Computed values

cubic HfCu₄Au [F4̄3m, cubic]
functional: r2SCAN+rVV10
electronic density of states near the Fermi level (within about 0.2 eV): 0.485 states/eV per atom

monoclinic Pt₂GeO₆ [C2/m, monoclinic]
functional: r2SCAN+rVV10
formation energy per atom: -0.98 eV atom⁻¹